When WTi₂S₂Se₂Te₂ in P3m1 (lattice fixed to that of WMo₂S₂Se₂Te₂) is calculated with r²SCAN+rVV10, the average distance from each atom to its closest neighbor is 2.553 Å and the mean bond length between the Ti site and its 6 nearest neighbours is 2.632 Å.

We ran BEEF-vdW on Mo₃Rh in Pm3̄n (+1.5% biaxial strain parallel to (110)) and found that its electronic density of states near the Fermi level (within about 0.2 eV) is 1.394 states/eV per atom, its E_strain is 7.696 meV atom⁻¹ and its half-trace of the in-plane stress tensor (compression negative) is 5.359 GPa.

We ran LDA on MoAu4 in I4/m (remark: doubtful: it includes the strain energy of another functional's geometry) and found that its ΔH_f is 0.28 eV atom⁻¹.

When ordered SnS₀.₅Se₀.₁₂₅Te₀.₃₇₅ in C2/m (uniaxial strain ε = -1% along [001]) is calculated with MACE-MPA-0 (machine-learned potential), the E_strain is 0.307 meV atom⁻¹ and the tension-positive uniaxial stress is -0.343 GPa.

We ran evGW@r²SCAN on SnPbGe4Si10 in Amm2 (+1.5% biaxial strain in the (010) plane, other dimensions held) and found that its theoretical energy band gap is 0.73 eV.

We ran HSE06 on BeZnSeTe in Pmm2 and found that its a is 3.971 Å, its unit-cell edge length b is 4.006 Å, its c-axis length is 5.708 Å, its theoretical density is 5.139 g/cc and its average distance from each atom to its closest neighbor is 2.384 Å.

We ran PBEsol+D3(BJ) on P₂O₂Se in I4/mmm and found that its electronic density of states near the Fermi level (within about 0.2 eV) is 0.133 states/eV per atom.

We ran PBEsol on HfTiV2N4 in Pmm2 (+1.6% uniaxial strain along [001], other dimensions held) and found that its electronic density of states near the Fermi level (within about 0.2 eV) is 0.619 states/eV per atom, its E_strain is 3.747 meV atom⁻¹ and its tension-positive uniaxial stress is 7.953 GPa.